* NiZnGe (space group P4/nmm): r2SCAN electrons per atom (filled shells, Ni 3d) 8.9, band centre from the Fermi level (filled shells, Ni 3d) -2.19 eV, electrons per atom (filled shells, Zn 3d) 10, band centre from the Fermi level (filled shells, Zn 3d) -7.51 eV, electrons per atom (filled shells, Ge 4s) 1.7, band centre from the Fermi level (filled shells, Ge 4s) -8.99 eV
* CaFeF5 (space group C2/c): r2SCAN+U hole mass (normal to the bc plane) 1.2 m_e, hole mass (along b) 41 m_e
* RuPt2Al3 (space group P4/mmm): r2SCAN absorption of a small sphere in water (400 to 700 nm) 23 μm²/μm³, absorption of a small sphere in water (700 to 1350 nm) 6.0 μm²/μm³
* Ag2ZnGaS4 (space group I-4): r2SCAN mean Bader basin volume (Ag) 21.1 Å³, mean Bader basin volume (Zn) 13.1 Å³, mean Bader basin volume (Ga) 12.5 Å³, mean Bader basin volume (S) 25.6 Å³
* YRhBi (space group Pnma): r2SCAN volume 22 Å³ per atom
* Y2HfNi9 (space group R-3m): r2SCAN mean Bader basin volume (Y) 14.0 Å³, mean Bader basin volume (Hf) 14.5 Å³, mean Bader basin volume (Ni) 13.5 Å³
* SiBiP (space group P3m1): r2SCAN+rVV10 field gradient Vzz (Si) -0.48 ×10²¹ V/m², field gradient's asymmetry (Si) 0.02, field gradient Vzz (Bi) -33.5 ×10²¹ V/m², field gradient's asymmetry (Bi) 0.00, quadrupole coupling size (Bi) 342 MHz, highest NQR line (Bi) 57.0 MHz
* C18H38Cl4CrO4Zn2 (space group P-1): r2SCAN+rVV10 elastic constant (C44) 5.7 GPa, elastic constant (C55) 7.0 GPa, elastic constant (C66) 9.7 GPa, elastic constant (C14) -1.1 GPa, elastic constant (C15) 0.4 GPa, elastic constant (C16) 3.7 GPa